First-principles data

A Zr-on-Hf substitution next to an O vacancy in monoclinic hafnium oxide in No. 14 (charge -1, spin 1/2, on the O site with 4 Hf at a mean 2.20 Å, about C1 symmetry, nucleus: Hf with 6 O at 2.02 to 2.28 Å, 3.28 Å from the atom with the most spin) was studied in r2SCAN on HSE06 geometries (remark: hardly checked against measurements for such a metal; the orbital term is left out, and may be large; the isotropic part lacks core polarization), where its isotropic ¹⁷⁷Hf hyperfine coupling a equals -9.01 MHz and its axial ¹⁷⁷Hf hyperfine coupling b (A∥ = a + 2b) equals -2.48 MHz.